Within r2SCAN, Ag2Rb2SeS in Amm2, no. 38 is found to have an optical dielectric constant calculated with r2SCAN of 4.26.
the actinium bismuth sulfide Ac5BiS4 in I4/m, no. 87 was studied in r²SCAN+rVV10, where its net magnetic moment μ equals 0.00 μ_B/atom.
Within r2SCAN, ullmannite-type IrBiTe is found to have an E_f of -0.29 eV/atom.
Within r2SCAN, La2MgSi2Te2 in P3m1 is found to have a theoretical energy gap of 0.00 eV.
Within r2SCAN, the barium copper iodide Ba2Cu2I in P-6m2, no. 187 is found to have an E_f of -0.68 eV/atom.
tetragonal double perovskite Sr2CdWO6 in I4/m was studied in HSE06, where its volume equals 13.6 Å³/atom.
the calcium palladium phosphide CaPdP in P63/mmc, no. 194 was studied in r2SCAN, where its photon-energy span of the optically clear window above the lowest-lying plasmon mode equals 0.00 eV, its hyperbolic window width ΔE equals 0.66 eV, its C*_ab equals 10, its CIE 1976 lightness (L*) equals 75, its a* value equals -6 and its color coordinate b* equals 9.
Within r2SCAN, UGeV2O10 in C2/c, no. 15 is found to have a static ε_r of 20.8.